First-principles data

Task: estimate the a mean-field microkinetic model on RPBE//rev-vdW-DF2 (worse than guessing on published processes) result for thermal atomic layer deposition of ruthenium on the Ru(0001) surface using Ru(acac)2(CO)2 followed by O3 and then H2 (doses: 10 Pa for 2 s then 100 Pa for 10 s then 100 Pa for 10 s, with 5 s purges, acac: acetylacetonate) (remark: this model missed its lab check; the model has no sink for the precursor's carbon, so any that stays limits growth; etching; that may be false, as this functional puts deposition too far uphill; etching may be this functional's error).
Answer: net Ru GPC at 400 °C -1.1 atoms/nm²

Q: What does a mean-field microkinetic model on r²SCAN+rVV10//rev-vdW-DF2 (worse than guessing on published processes) give for thermal ALD of RuSi on Ru/Si-terminated CsCl-type RuSi(110) from Ru(acac)2(CO)2, then SiHCl3, then H2 (doses: 10 Pa for 2 s then 100 Pa for 10 s then 100 Pa for 10 s, with 5 s purges, acac: acetylacetonate) (remark: this model missed its lab check; the model has no sink for the precursor's carbon, so any that stays limits growth; some by-products' volatility is assumed; saturation is unsure, as dense layers rebuild the surface; self-limited growth, off the film's composition, with solid SiO2 favoured)?
A: The net Ru GPC at 300 °C is 0.22 atoms/nm² and the net Si GPC at 300 °C is 0.33 atoms/nm².